First-principles data

formula  case  method  remark  bulk-to-segregation-site energy difference for the solute, substitutional in bulk TiSi2 as reference (negative = exothermic segregation) [eV]
chlorine substituted on a Si site at the CSL interface between C54-type TiSi2(001) and bcc Ta(110)  substituting for Si 3.5 Å from the interface plane, one solute atom per 1.18 nm², matched at 6:15 surface cells, rotated by 10.7°, Ta strained by 1.6% and 0.2%, with a the shortest axis and c the longest  r²SCAN  not checked against measurements; an idealized interface, with no sites tried inside the Ta  -0.70